{"compound": "Sr2CaGa", "space_group": "I-4", "method": "r2SCAN meta-GGA", "site moments (Ca) [μB]": 0.07, "site moments (Ga) [μB]": -0.14}
{"compound": "YMgCo4", "space_group": "F-43m", "method": "r2SCAN meta-GGA", "colour CIELAB (L*)": 82, "colour CIELAB (a*)": 2, "colour CIELAB (b*)": 6, "colour CIELAB (C*)": 6}
{"compound": "KCrW2O8", "space_group": "P-3m1", "method": "r²SCAN+U", "nearest neighbours (W–O) [Å]": 1.74, "nearest neighbours (Cr–O) [Å]": 1.96, "nearest neighbours (K–O) [Å]": 2.82}
{"compound": "Li2PbGeBr6", "space_group": "R3", "method": "r²SCAN+rVV10", "distance to the next valence band [eV]": 0.43}
{"compound": "YAg4Zn2", "space_group": "I4/mmm", "method": "r2SCAN meta-GGA", "formation energy [eV/atom]": -0.18}
{"compound": "CaFe2Br8", "space_group": "C2/m", "method": "r²SCAN+U+rVV10", "electron density of states mass [m_e]": 10, "effective density of conduction states at 300 K [per cm³]": 8e+20, "distance to the next conduction band of its spin [eV]": 0.00, "hole mass [m_e]": 4.5, "hole density of states mass [m_e]": 5.5, "effective density of valence states at 300 K [per cm³]": 3.2e+20}
{"compound": "CoGa2Br6Cl2", "space_group": "C2/m", "method": "r²SCAN+U+rVV10", "distance to the next valence band of its spin [eV]": 0.00}
{"compound": "Zr7Ta", "space_group": "Fm-3m", "method": "r2SCAN meta-GGA", "electrons outside the atoms per formula unit": 0.14}
{"compound": "C6H8Cl4N4Pt", "space_group": "C2/c", "method": "r²SCAN+rVV10", "nearest neighbours (N–H) [Å]": 1.01, "nearest neighbours (C–H) [Å]": 1.08, "nearest neighbours (C–N) [Å]": 1.33, "nearest neighbours (Pt–N) [Å]": 2.02, "nearest neighbours (Pt–Cl) [Å]": 2.33}
{"compound": "cryolite-type Na3VF6", "method": "r²SCAN+U shifted to the HSE06 gap", "refractive index at long wavelengths": 1.41, "electronic permittivity": 2.00, "refractive index at 589 nm": 1.42, "birefringence at long wavelengths": 0.008, "birefringence at 589 nm": 0.008, "Abbe number": 77}
{"compound": "Mg5PdSn", "space_group": "P4/mmm", "method": "r2SCAN meta-GGA", "plasma frequency [eV]": 5.24, "rms Fermi velocity [×10⁵ m/s]": 8.67, "resistivity times mean free path [×10⁻¹⁶ Ω m²]": 16.5, "lowest plasma frequency [eV]": 5.11, "highest plasma frequency [eV]": 5.48, "resistivity times mean free path along best axis [×10⁻¹⁶ Ω m²]": 15.4}
{"compound": "HfPo", "space_group": "P63/mmc", "method": "r2SCAN meta-GGA", "mean interband ε2 from 800 to 2500 nm": 36}
{"compound": "Sr3N2", "space_group": "R-3", "method": "r2SCAN meta-GGA", "bulk modulus [GPa]": 47}
{"compound": "SrMn3Cr4O12", "space_group": "Im-3", "method": "r²SCAN+U", "site moments (Mn) [μB]": 3.42, "site moments (Cr) [μB]": 2.30}
{"compound": "LaNiPt2Al4", "space_group": "R-3m", "method": "r2SCAN meta-GGA", "plasma frequency [eV]": 4.58, "rms Fermi velocity [×10⁵ m/s]": 4.99, "resistivity times mean free path [×10⁻¹⁶ Ω m²]": 13.1, "lowest plasma frequency [eV]": 3.18, "highest plasma frequency [eV]": 5.14, "resistivity times mean free path along best axis [×10⁻¹⁶ Ω m²]": 10.9}
{"compound": "TiNbS4", "space_group": "P2/m", "method": "r²SCAN+rVV10", "wavelength (dip in reflectance) [nm]": 420, "reflectance (dip in reflectance) [%]": 18}